Q: What does optB88-vdW//r2SCAN+rVV10 give for the reaction Ru(dmbd)(CO)3 → Ru(dmbd)(CO)2* + CO (Ru(dmbd)(CO)3 = tricarbonyl(2,3-dimethylbutadiene)ruthenium) on bare amorphous HfO2 (1.19 nm² cell) (remark: not checked against measurements; one patch of a glass that a learned potential made)?
A: The reaction energy with the products still adsorbed, referenced to the separated reactants is -0.31 eV, the reaction energy to the fully separated products, referenced to the separated reactants is -0.23 eV and the product desorption energy is 0.09 eV.